First-principles data

bct In by PBEsol (remark: doubtful: the k-mesh, or the interpolation on it, may be too coarse) -> unit-cell edge length a 3.452 Å, c 4.284 Å, ⟨d_NN⟩ 3.248 Å [measured: a = 3.252, c = 4.946 Å (tetragonal, 299 K)]
HfNbCN (space group P3m1) by WC -> density of electronic states g(E) within roughly 0.4 eV on either side of the Fermi level 0.194 states/eV per atom
Ti2VC3 (space group Immm) by LDA (remark: doubtful: it includes the strain energy of another functional's geometry) -> ΔH_f -0.86 eV atom⁻¹
FeNiB2 (space group P2_1/m), (010) facet, d_slab = 7.5 Å by r²SCAN (remark: doubtful) -> conduction band minimum below the vacuum level 5.23 eV